Computed values

With r2SCAN+U, we obtain for NiP2O6 in No. 15 a magnetic moment of 0.00 μB per atom.
Calculations on YNi2F7 (yttrium nickel fluoride) in No. 19 with r2SCAN+U yield a volume of 12.3 Å³ per atom.